Q: What does r²SCAN give for SrK2SiO4 (space group I-42m, #121) (remark: doubtful)?
A: The reciprocal of the direction-averaged inverse hole effective mass is 2.791 m_0.

Task: estimate the v2-sregTM result for Zn3Cd3S2Se4 (space group P3m1, #156).
Answer: reciprocal of the direction-averaged inverse hole effective mass 0.349 m_0

Task: estimate the GGA-PBEsol result for LaScO3 (space group P-6m2).
Answer: reciprocal of the direction-averaged inverse hole effective mass 1.485 m_0, arithmetic mean of the Voigt and Reuss shear moduli 37.06 GPa, Young's modulus (Voigt–Reuss–Hill average) 100.5 GPa, elastic stiffness constant C11 157.2 GPa and elastic stiffness constant C12 104.0 GPa

Q: What does r2SCAN+SOC give for TiBaN2 (space group I-42d, #122)?
A: The reciprocal of the direction-averaged inverse hole effective mass is 0.675 m_0.